Computed values

| Formula | System | Functional | Remark | Result |
|---|---|---|---|---|
| Si(100)-(2×1) with two F atoms per dimer, one at each end | surface Si atom (bonded to F and 3 Si, and to N of the adsorbate; 1.2 Å below the adsorbate-free surface's top heavy atom) beside intact adsorbed Zr(NMe2)4, 0.85 nm⁻² coverage | r2SCAN on r2SCAN+rVV10 geometries | at best metastable, as a reacted form is lower | ground-state partial charge on Si from Bader analysis 1.22 e; Bader charge on Si in the core-hole state, including the charge of the hole 0.10 e |
| amorphous oxide of Ga and Zn in the atomic ratio 1:5 | Ga atom (bonded to 4 O; 2.37 Å from the defect) at an O vacancy holding one H (charge -1; as H on metal; the missing O was bonded to 1 Ga and 3 Zn; nearest metals Ga at 1.6 Å, Zn at 1.7 Å, Zn at 2.1 Å, Zn at 2.2 Å and Zn at 3.0 Å) | r²SCAN | not checked against measurements; a learned potential made the glass; it may ionize in a larger cell; metals trap two of the electrons, and in HSE06 such forms are almost never as stable as charge +1; without the cell's charged background, about 0.2 eV higher per unit of positive charge; with the core hole its sign may differ | initial-state Ga 1s core-level shift (CLS) from the mean Ga binding energy in the defect-free film 0.44 eV; Ga 1s binding energy shift in the initial-state approximation, relative to the same atom without the defect -0.02 eV |
| H diffusion along the coincidence interface of Mo(110) with bcc Ta(110) | heterointerface cell of 9:8 surface cells at 19.5°, Ta lattice strained to fit by 1.1% and 1.1% | r²SCAN | this method missed its lab check; an idealized interface; the defect probably lies lower away from the interface; an atom of the conductor has entered the other material | segregation energy referenced to the solute's lowest-energy site in bulk Mo (negative values favor segregation) -0.44 eV |
| amorphous In-Ga oxide (In:Ga = 1:5) | O atom (bonded to 1 In and 3 Ga at 1.82 to 2.28 Å), defect-free, quenched sample 7 | r²SCAN | such values missed their lab check; a learned potential made the glass; the sign means little, as η is near 1 | ¹⁷O NMR quadrupolar coupling parameter C_Q 4.28 MHz; quadrupolar asymmetry parameter η<sub>Q</sub> 0.96 |